Simulation summary

rev-vdW-DF2//r2SCAN+rVV10 run on chlorine-covered silicon (110) surface, reaction PH3(g) + Cl* → PH2* + HCl(g) (exchange with a surface group; the two bonds swap partners) at a surface Si atom, 1.25 nm² supercell (remark: not checked against measurements; includes the strain of a crowded layer) finished: adsorption energy prior to reaction, negative for binding = -0.17 eV, reaction energy from separated reactants to separated products = 0.45 eV, energy of the adsorbed products relative to the separated reactants, before desorption = 0.26 eV, energy required to desorb the gaseous product = 0.20 eV